First-principles data

## beta-Si<sub>3</sub>N<sub>4</sub>, Si-site Mn (MnSi), charge state +1, S = 1, approximately Cs symmetry
PBEsol on HSE06 geometries results
summed spin population Σρ(Mn): 1.65 electrons
summed spin population Σρ(N): 0.27 electrons
summed spin population Σρ(Si): 0.08 electrons

## diamond cubic Si in Fd-3m, interstitial Mn, charge +2, spin 5/2, about Td symmetry
PBEsol on HSE06 geometries results
summed spin population Σρ(Mn): 3.25 electrons
summed spin population Σρ(Si): 1.74 electrons

## ZnO, Zn-site Mn (MnZn), +2 charge state, S = 3/2, symmetry close to Cs
DD-PBE0 on HSE06 geometries results
summed spin population Σρ(Mn): 2.84 electrons
summed spin population Σρ(O): 0.12 electrons
summed spin population Σρ(Zn): 0.04 electrons